{"compound": "interstitial O near the interface of SiO2 on Si0.5Ge0.5(001) strained to Si", "system": "a-SiO2, 3.7 Å from interface 2, bonding 1 O + 1 Si (charge 0) / 2 Si (charge -2)", "method": "r2SCAN", "remark": "one site in one model; one charge is only metastable; not converged with the cell's size; its depth differs with its charge; the same calculation in HSE06 missed its lab check", "thermodynamic charge transition level ε(0/-2) referenced to the Si0.5Ge0.5 valence band maximum [eV]": -0.77, "thermodynamic charge transition level ε(-1/-2) referenced to the Si0.5Ge0.5 valence band maximum [eV]": -0.71}
{"compound": "CH2CH(O)CCH adsorbed on Rh(100)", "method": "rev-vdW-DF2", "net Bader charge of the adsorbate [e]": -0.85, "Δφ on adsorption at 1.16 nm² per adsorbate [eV]": -0.46, "highest harmonic wavenumber of the adsorbate [cm⁻¹]": 2986}
{"compound": "polar Pca2₁ HfO2 with cation-site fractions of 6.25% Y and 3.12% Mo", "system": "zero stress, single Hf29Y2MoO64 SQS, lowest-energy unconstrained switching path found, 32 f.u. reversed", "method": "HSE06 on r²SCAN+rVV10 geometries", "remark": "not checked against measurements", "switching barrier Eb [meV per formula unit]": 38.9}
{"compound": "amorphous In-Ga-O with In:Ga = 1:5", "system": "O atom (bonded to 3 Ga; 3.87 Å from the defect) at interstitial H (charge -1; as H on metal; nearest metals Ga at 1.6 Å, Ga at 2.3 Å, Ga at 2.4 Å, Ga at 2.9 Å and In at 3.2 Å)", "method": "r2SCAN", "remark": "not checked against measurements; a learned potential made the glass; usually not the lowest form at this charge; without the cell's charged background, about 0.2 eV higher per unit of positive charge; with the core hole its sign may differ", "initial-state contribution to the O 1s binding energy shift from the average over O atoms in the defect-free film [eV]": -0.17, "change in the atom's initial-state O 1s binding energy on introducing the defect [eV]": -0.21}
{"compound": "amorphous Ga-Zn-O with Ga:Zn = 1:1", "system": "Zn atom (bonded to 4 O; 2.62 Å from the defect) at interstitial H (charge +1; as a hydroxyl; nearest metals Zn at 2.4 Å, Zn at 2.4 Å, Zn at 2.6 Å, Ga at 2.7 Å and Zn at 2.7 Å)", "method": "LAK on r²SCAN geometries", "remark": "such values missed their lab check; a learned potential made the glass; includes a lasting rearrangement of the glass; the sign means little, as η is near 1", "⁶⁷Zn C_Q [MHz]": 20.5}
{"compound": "bare hexagonal La2O3(0001)", "system": "ordered monolayer of the thiol C4H10S (R-SH → RS* + H*, R = butyl, H* on a surface anion), 3.74 molecules per nm², 2 per cell", "method": "rev-vdW-DF2", "remark": "includes a rearrangement of the surface", "number of tail bonds in the gauche conformation [per cell]": 0, "mean count of surface attachment bonds [per molecule]": 3, "mean bond length between adsorbate S and surface La [angstrom]": 3.10}
{"compound": "amorphous multicomponent oxide with In, Ga and Zn cations in a mole ratio of 10:1:1", "system": "In atom (neighbours O at 2.05, 2.09, 2.11, 2.16 and 2.24 Å; nearest metal In at 3.13 Å; 3.68 Å from the defect) at an O vacancy (charge +2; the missing O was bonded to 3 In and 1 Ga; nearest metals Ga at 2.0 Å, In at 2.3 Å, In at 2.4 Å, In at 2.9 Å and In at 3.5 Å)", "method": "LAK ΔSCF on r²SCAN geometries", "remark": "not checked against measurements; a learned potential made the glass; includes a lasting rearrangement of the glass; without the cell's charged background, about 0.2 eV higher per unit of positive charge", "In 3d core-level shift (CLS) from the mean In binding energy in the pristine film [eV]": -0.02}
{"compound": "Si vacancy near the interface in a HfO2/SiO2/Si(110) stack", "system": "6.5 Å into the Si from interface 4, the lower (110) face of Si against SiO2, at a site bonded to 4 Si", "method": "HSE06", "remark": "one site in one model; shallow levels aren't counted; a nearby site is lower; a lower state of another sort isn't counted", "charge state of lowest formation energy with EF at the silicon valence band edge [e]": 1, "defect charge state with the Fermi level at the Si conduction band edge [e]": -2}
{"compound": "H atom transfer from adsorbed AlH3Cl to the Al-terminated NiAl(100) surface, leaving AlH2Cl*", "method": "RPBE//rev-vdW-DF2", "Ea from the adsorbed reactant [eV]": 0.46}
{"compound": "atomic Cl adsorbed on 4H-SiC(0001), with one H on each top Si atom", "system": "coverage 1.02 per nm², reacted: HCl (with H from the surface, unbound)", "method": "r²SCAN+rVV10", "total Bader charge of the atoms originally in the adsorbate [e]": -0.36, "change in vacuum level on adsorption [eV]": 0.56, "adsorbate spin magnetic moment from Hirshfeld partitioning (absolute value) [Bohr magnetons]": 0.15}
{"compound": "Ge dangling bond (backed by two Si and one Ge) with N in place of the Ge near the interface of SiO2 on relaxed Si0.25Ge0.75(001)", "system": "depth in Si0.25Ge0.75 = 1.4 Å, relative to interface 1", "method": "TASK", "remark": "one site in one model; shallow levels aren't counted", "q(EF = E_VBM), Si0.25Ge0.75 [e]": 0.00, "q (EF at Si0.25Ge0.75 CBM) [e]": -1}
{"compound": "Ru(0001) with a quarter monolayer of atomic oxygen adsorbed at hcp hollows in a (2×2) arrangement", "system": "C atom (bonded to 3 H and N; C-N 1.42 Å; one of 2 alike) of intact adsorbed ZrCp(NMe2)3, surface coverage 0.99 nm⁻²", "method": "r²SCAN ΔSCF on r²SCAN+rVV10 geometries", "remark": "not checked against measurements", "C 1s binding energy plus the adsorbate-free surface's work function, minus the 1s binding energy of C bonded to 3 H and N in gas-phase ZrCp(NMe2)3 [eV]": -0.56}
{"compound": "otherwise clean Si0.75Ge0.25(001)-2×1", "system": "band of the Si-H stretch of SiH bonded to three Si (one mode per cell) at the reacting site before the step H* + H* → H2(g) (at the two atoms of one dimer (Si-H and Si-H)), cell area 2.4 nm²", "method": "PBEsol", "mean internuclear distance r of the bonds taking part in the stretch [angstrom]": 1.505}
{"compound": "GaAl7N8", "space_group": "Cm", "system": "Pt on Ga's site, an ordered alloy, in the growth that favours it most, with chemical potentials relative to the elements of -1.36 eV for Pt and -0.27 eV for Ga", "method": "r²SCAN with HSE06 band edges", "remark": "an unsure finite-size correction; not checked against measurements", "E_form at the VBM (q = +3) [eV]": 4.36, "E_form at the VBM (q = -3) [eV]": 17.92}
{"compound": "SiO2 on a 4H-SiC(11-20) substrate", "system": "C atom (bonded to 3 Si at 1.78 to 1.81 Å; 2.0 Å from the defect's centre; 5.4 Å into the 4H-SiC from the interface) at a Si vacancy (charge -2; spin moment 2 μB; 3.8 Å into the 4H-SiC from the interface) in a stack", "method": "PBEsol ΔSCF on HSE06 geometries", "remark": "atoms' shifts narrowly missed their lab check; one small model of the interface; the mean of any spin-split line", "C 1s binding energy shift with respect to the average in the interior of defect-free 4H-SiC [eV]": -2.34}
{"compound": "CH3C(CH2)CH3 on Al/Cu-terminated η2-CuAl(001) (axis setting b < c < a)", "method": "optB88-vdW//rev-vdW-DF2", "remark": "the same calculation in rev-vdW-DF2 missed its lab check", "binding energy to the surface (negative if bound) [eV]": -1.26, "formation energy with CH4(g) and H2(g) as reference states [eV]": 2.01}
{"compound": "zinc-blende Si0.5Ge0.5", "space_group": "#216", "system": "Re substituting for Si, an ordered alloy, charge 0, spin 1/2, about D2d symmetry, nucleus: Ge with 3 Si at 2.41 Å and 1 Re at 2.42 Å, 2.42 Å from the atom with the most spin, mean of 4 alike", "method": "DD-PBE0 on HSE06 geometries", "remark": "the isotropic part lacks core polarization", "⁷³Ge Fermi contact hyperfine interaction [MHz]": 12.9, "⁷³Ge axial hyperfine parameter b (defined by A∥ = a + 2b) [MHz]": 0.64}
{"compound": "otherwise clean InSb(110)", "system": "reaction CH3* + H* → CH4(g) (recombinative desorption) at two top atoms that face each other across a trough (In-CH3 and Sb-H), 1.80 nm² cell", "method": "r²SCAN+rVV10", "ZPE contribution to the activation energy [eV]": -0.04, "ZPE contribution to the reaction energy, taken to the separated products [eV]": 0.08}
{"compound": "moly disilicide", "space_group": "#139", "system": "cleavage fracture on a (001) plane decorated with Cr_Mo substitutional defects, C11b structure, 2.44 Cr per nm² or 1 per 4 primitive cells of the plane, charge-neutral cell, cleaved between atomic planes 1.33 Å apart, Si-terminated on both sides, Cr at the relaxed surface after cleavage", "method": "r2SCAN", "net Bader charge of chromium [e]": 0.32, "minimum Cr-Si distance [angstrom]": 2.477, "height h_Cr above the highest host surface atom [angstrom]": -1.27}
{"compound": "initially bare rutile SnO2(110), after adsorbing 4.7 HF per nm²", "system": "removal of one surface atom as H2O(g), 1.29 nm² cell", "method": "r²SCAN+rVV10", "remark": "not checked against measurements; an upper bound; sensitive to the slab's thickness", "energy required for removal at the least strongly held site found, any ligands being taken from the surface [eV]": 3.37}
{"compound": "one lead atom on an unsupported 1T-phase HfSe2 monolayer with one selenium vacancy on the upper side", "system": "relaxed adsorption configuration, approached from below", "method": "r²SCAN+rVV10", "remark": "the spin state depends on the k-mesh", "site-projected moment of Pb (Hirshfeld scheme) [Bohr magnetons]": 0.01, "total magnetization [Bohr magnetons]": 2}
{"compound": "amorphous In-Ga-Zn oxide (In:Ga:Zn = 1:3:6)", "system": "Zn atom (bonded to 4 O; 2.20 Å from the defect) at interstitial H (charge -1; as a hydroxyl; nearest metals Zn at 2.2 Å, Zn at 2.4 Å, Ga at 2.4 Å, Zn at 2.7 Å and Zn at 2.8 Å)", "method": "HSE06 on r²SCAN geometries", "remark": "such values missed their lab check; a learned potential made the glass; metals trap two of the electrons, and in HSE06 such forms are almost never as stable as charge +1; includes a lasting rearrangement of the glass; the sign means little, as η is near 1", "⁶⁷Zn C_Q [MHz]": -18.4}
{"compound": "bare (0001)-oriented cobalt surface", "system": "ordered monolayer of the alcohol C12H26O (R-OH → RO* + ½ H2, R = dodecyl), 4.76 molecules/nm², 1 per cell", "method": "optB88-vdW on rev-vdW-DF2 geometries", "remark": "not checked against measurements; noisy by about 0.05 eV", "WF of the uncoated surface [eV]": 5.24}
{"compound": "intermediate in the aqueous oxidation of the Si-Si bond of SiF3-SiH2PH2 (a cluster model of phosphorus-doped silicon) by HO2⁻", "system": "3 further explicit waters, etchant at 1 mol/L, multistep oxidation; at this point: adduct", "method": "B3LYP-D4/C-PCM", "internuclear distance of the scissile Si–Si bond to the leaving group [angstrom]": 2.358, "silicon–oxygen distance in the new bond [angstrom]": 1.772, "entering group–reaction centre–leaving group bond angle [°]": 85}